Compound  Symmetry  Theory  Result
Mg2Ag8Sn  C2/m  DFT (r2SCAN)  Mg-site Vzz 0.26 ×10²¹ V/m²; asymmetry parameter of the electric field gradient at Mg 0.53; modulus of the magnesium nuclear quadrupole coupling e²Qq/h 1.27 MHz; highest Mg NQR frequency 0.362 MHz
Ni9GeAs2  P4/mmm, tetragonal  DFT (r2SCAN)  Ge-site Vzz -0.61 ×10²¹ V/m²; asymmetry parameter of the electric field gradient at Ge 0.00; modulus of the germanium nuclear quadrupole coupling e²Qq/h 2.90 MHz; highest Ge NQR frequency 0.483 MHz; As-site Vzz 0.68 ×10²¹ V/m²; asymmetry parameter of the electric field gradient at As 0.00
CaAgVO4  Pnma, orthorhombic  DFT (r2SCAN)  V-site Vzz 0.38 ×10²¹ V/m²; asymmetry parameter of the electric field gradient at V 0.51; modulus of the vanadium nuclear quadrupole coupling e²Qq/h 0.484 MHz; highest V NQR frequency 0.101 MHz
K2NbSi6O15  P-1, triclinic  DFT (r2SCAN)  K-site Vzz 1.39 ×10²¹ V/m²; asymmetry parameter of the electric field gradient at K 0.34; modulus of the potassium nuclear quadrupole coupling e²Qq/h 2.03 MHz; highest K NQR frequency 1.03 MHz; Nb-site Vzz 7.59 ×10²¹ V/m²; asymmetry parameter of the electric field gradient at Nb 0.41
RbTlGeI4  I4mm  r2SCAN+rVV10  Ge-site Vzz 1.12 ×10²¹ V/m²; asymmetry parameter of the electric field gradient at Ge 0.00; modulus of the germanium nuclear quadrupole coupling e²Qq/h 5.31 MHz; highest Ge NQR frequency 0.884 MHz
TlCdMnCl5  C2/c, monoclinic  r2SCAN+U+rVV10  Tl-site Vzz 11.0 ×10²¹ V/m²; asymmetry parameter of the electric field gradient at Tl 0.21; Cd-site Vzz -7.78 ×10²¹ V/m²; asymmetry parameter of the electric field gradient at Cd 0.20; Mn-site Vzz -1.89 ×10²¹ V/m²; asymmetry parameter of the electric field gradient at Mn 0.85
SrSiF  R-3m, rhombohedral  DFT (r2SCAN)  Sr-site Vzz -1.63 ×10²¹ V/m²; asymmetry parameter of the electric field gradient at Sr 0.00; modulus of the strontium nuclear quadrupole coupling e²Qq/h 12.0 MHz; highest Sr NQR frequency 2.00 MHz; Si-site Vzz -3.99 ×10²¹ V/m²; asymmetry parameter of the electric field gradient at Si 0.00
Sc2V2Ge2C  I4/mmm, tetragonal  DFT (r2SCAN)  Sc-site Vzz -4.31 ×10²¹ V/m²; asymmetry parameter of the electric field gradient at Sc 0.07; modulus of the scandium nuclear quadrupole coupling e²Qq/h 22.9 MHz; highest Sc NQR frequency 4.92 MHz; V-site Vzz -11.0 ×10²¹ V/m²; asymmetry parameter of the electric field gradient at V 0.16
NaScCl4  Pbcn, orthorhombic  r2SCAN+rVV10  Na-site Vzz -0.21 ×10²¹ V/m²; asymmetry parameter of the electric field gradient at Na 0.94; modulus of the sodium nuclear quadrupole coupling e²Qq/h 0.534 MHz; highest Na NQR frequency 0.304 MHz; Sc-site Vzz 0.94 ×10²¹ V/m²; asymmetry parameter of the electric field gradient at Sc 0.25
CaIr2SiAs  P4/nmm  DFT (r2SCAN)  Ca-site Vzz 1.11 ×10²¹ V/m²; asymmetry parameter of the electric field gradient at Ca 0.00; modulus of the calcium nuclear quadrupole coupling e²Qq/h 1.10 MHz; highest Ca NQR frequency 0.235 MHz; Si-site Vzz -2.51 ×10²¹ V/m²; asymmetry parameter of the electric field gradient at Si 0.00
Sr2Au4Ge3Si  P-4m2, tetragonal  DFT (r2SCAN)  Sr-site Vzz 1.33 ×10²¹ V/m²; asymmetry parameter of the electric field gradient at Sr 0.23; modulus of the strontium nuclear quadrupole coupling e²Qq/h 9.80 MHz; highest Sr NQR frequency 1.63 MHz; Si-site Vzz -2.51 ×10²¹ V/m²; asymmetry parameter of the electric field gradient at Si 0.00
La6Ga2ON  Fm-3m, cubic  r2SCAN+rVV10  N-site Vzz 0.00 ×10²¹ V/m²
RbInTe  Cmcm  r2SCAN+rVV10  Rb-site Vzz 1.76 ×10²¹ V/m²; asymmetry parameter of the electric field gradient at Rb 0.86; modulus of the rubidium nuclear quadrupole coupling e²Qq/h 5.69 MHz; highest Rb NQR frequency 3.18 MHz; In-site Vzz -14.9 ×10²¹ V/m²; asymmetry parameter of the electric field gradient at In 0.59
Sc2NiOs3  R-3m, rhombohedral  DFT (r2SCAN)  Sc-site Vzz -1.09 ×10²¹ V/m²; asymmetry parameter of the electric field gradient at Sc 0.00; modulus of the scandium nuclear quadrupole coupling e²Qq/h 5.78 MHz; highest Sc NQR frequency 1.24 MHz; Ni-site Vzz -2.47 ×10²¹ V/m²; asymmetry parameter of the electric field gradient at Ni 0.00
UFe2Al10  Cmcm, orthorhombic  DFT (r2SCAN)  Fe-site Vzz -1.83 ×10²¹ V/m²; asymmetry parameter of the electric field gradient at Fe 0.62
Rb2HgBr3Cl  Immm, orthorhombic  r2SCAN+rVV10  Rb-site Vzz -0.91 ×10²¹ V/m²; asymmetry parameter of the electric field gradient at Rb 0.46; modulus of the rubidium nuclear quadrupole coupling e²Qq/h 2.93 MHz; highest Rb NQR frequency 1.52 MHz; Cl-site Vzz 13.1 ×10²¹ V/m²; asymmetry parameter of the electric field gradient at Cl 0.16
MgNbCo2  P4/mmm, tetragonal  DFT (r2SCAN)  Mg-site Vzz -0.86 ×10²¹ V/m²; asymmetry parameter of the electric field gradient at Mg 0.00; modulus of the magnesium nuclear quadrupole coupling e²Qq/h 4.13 MHz; highest Mg NQR frequency 1.24 MHz; Nb-site Vzz 3.86 ×10²¹ V/m²; asymmetry parameter of the electric field gradient at Nb 0.00
Ba2YMg2Bi4  C2/m  r2SCAN+rVV10  Mg-site Vzz 0.69 ×10²¹ V/m²; asymmetry parameter of the electric field gradient at Mg 0.22; modulus of the magnesium nuclear quadrupole coupling e²Qq/h 3.31 MHz; highest Mg NQR frequency 0.984 MHz
Ba6P2SBr2  C2/m  r2SCAN+rVV10  P-site Vzz 1.00 ×10²¹ V/m²; asymmetry parameter of the electric field gradient at P 0.26; S-site Vzz 1.04 ×10²¹ V/m²; asymmetry parameter of the electric field gradient at S 0.52; modulus of the sulfur nuclear quadrupole coupling e²Qq/h 1.75 MHz; highest S NQR frequency 0.913 MHz
Mg2IrAg  P4/mmm, tetragonal  DFT (r2SCAN)  Mg-site Vzz 0.50 ×10²¹ V/m²; asymmetry parameter of the electric field gradient at Mg 0.00; modulus of the magnesium nuclear quadrupole coupling e²Qq/h 2.39 MHz; highest Mg NQR frequency 0.718 MHz; Ag-site Vzz -3.80 ×10²¹ V/m²; asymmetry parameter of the electric field gradient at Ag 0.00
YTiRuSi2  I-4m2, tetragonal  DFT (r2SCAN)  Y-site Vzz -4.53 ×10²¹ V/m²; asymmetry parameter of the electric field gradient at Y 0.00; Ti-site Vzz 2.67 ×10²¹ V/m²; asymmetry parameter of the electric field gradient at Ti 0.00; modulus of the titanium nuclear quadrupole coupling e²Qq/h 15.9 MHz; highest Ti NQR frequency 3.42 MHz
Sc2MgAu3  P4/mmm, tetragonal  DFT (r2SCAN)  Mg-site Vzz -0.26 ×10²¹ V/m²; asymmetry parameter of the electric field gradient at Mg 0.00; modulus of the magnesium nuclear quadrupole coupling e²Qq/h 1.25 MHz; highest Mg NQR frequency 0.376 MHz
LiRaZr2F11  I4/m, tetragonal  DFT (r2SCAN)  Zr-site Vzz 7.35 ×10²¹ V/m²; asymmetry parameter of the electric field gradient at Zr 0.20; modulus of the zirconium nuclear quadrupole coupling e²Qq/h 31.3 MHz; highest Zr NQR frequency 9.30 MHz
TmPtAs  P63/mmc, hexagonal  DFT (r2SCAN)  As-site Vzz -8.87 ×10²¹ V/m²; asymmetry parameter of the electric field gradient at As 0.00; modulus of the arsenic nuclear quadrupole coupling e²Qq/h 66.7 MHz; highest As NQR frequency 33.4 MHz